Computed values

Formula & Functional & Remark & Thermodynamic threshold energy at 0 K [eV] \\
\hline
gas-phase dissociative ionization e⁻ + HfCl2(OMe) → HfCl(OMe)⁺ + Cl + 2 e⁻ & B2GP-PLYP-D3(BJ)//ωB97X-D3(BJ) & not checked against measurements & 11.92 \\
the gas-phase dissociative electron attachment e⁻ + AlH(OEt) → Al(OEt) + H⁻ & ωB97M-V//ωB97X-D3(BJ) & not checked against measurements & 0.53 \\
gas-phase dissociative electron attachment e⁻ + AlMe2(NEt2) → AlMe2⁻ + NEt2 & B2GP-PLYP-D3(BJ)//ωB97X-D3(BJ) & not checked against measurements & 3.24 \\
the gas-phase dissociative electron attachment e⁻ + WCl4(OH) → WCl3(OH)⁻ + Cl & B2GP-PLYP-D3(BJ)//ωB97X-D3(BJ) & not checked against measurements & 1.31 \\